DFT results

Q: What does PBEsol on rescaled r2SCAN geometries give for interstitial Br (Br_i) diffusion in tetragonal TiAlN2 (space group I41/amd) (at the energy minimum Br displaces one N atom and sits on its lattice site) (remark: not checked against measurements; the small cell strains the interstitial, raising its energy; the small cell strains the saddle, raising its energy; a lower path may have been missed; by separate channels that join only at a higher energy)?
A: The energy barrier to diffusion parallel to the (001) plane uncorrected for zero-point vibrations is 4.07 eV and the diffusion barrier in the (001) plane with r2SCAN zero-point correction is 4.06 eV.

Q: What does PBEsol on rescaled r2SCAN geometries give for interstitial N (N_i) diffusion in hexagonal HfB2 (space group P6/mmm) (remark: not checked against measurements; a lower path may have been missed)?
A: The energy barrier to diffusion parallel to the (001) plane uncorrected for zero-point vibrations is 1.21 eV and the diffusion barrier in the (001) plane with r2SCAN zero-point correction is 1.19 eV.

Task: estimate the PBEsol on rescaled r2SCAN geometries result for N migration by the interstitial mechanism in VSi2 (space group P6222) (remark: not checked against measurements; by separate channels that join only at a higher energy).
Answer: energy barrier to diffusion parallel to the (001) plane uncorrected for zero-point vibrations 0.54 eV and diffusion barrier in the (001) plane with r2SCAN zero-point correction 0.50 eV